Calculated properties

formula  space group  case  theory  result
monoclinic Sn4NiPd  No. 14  (010) face, 13.9 Å thick film  HSE03  work function 4.18 eV
rhombohedral zinc telluride (ZnTe)  No. 166  freestanding sheet, 2L  rSCAN  hole mass (harmonic mean over directions) 0.239 m_e